Simulation summary

compound, system, functional, remark, result
clean m-HfO₂(-111), "surface O atom (bonded to 3 Hf, and to Zr of the adsorbate; 0.4 Å below the adsorbate-free surface's top heavy atom) beside intact adsorbed Zr(NMe2)4, at a coverage of 0.76/nm²", r2SCAN ΔSCF on r2SCAN+rVV10 geometries, "its lab check passed, but had no case like this", "core-level O 1s binding energy (from the vacuum level of the adsorbate-free surface, calibrated to one measured line) 535.25 eV; core-level O 1s binding-energy shift (relative to the substrate's own line) -0.24 eV; initial-state part of the O 1s shift (relative to the substrate's own line) -0.10 eV; final-state (screening) part of the O 1s shift (relative to the substrate's own line) -0.14 eV"
stepped Ru(10-15) with one Ru atom at a depth of 2.3 Å replaced by Ir, -, r2SCAN+rVV10 on rescaled rev-vdW-DF2 geometries, the same calculation in rev-vdW-DF2 missed its lab check on pure metals, "substitution energy (Ir taken from solid Ir, Ru returned to solid Ru) -0.10 eV; segregation energy (from the like site 3.9 Å deep, negative if this site is favored) 0.12 eV"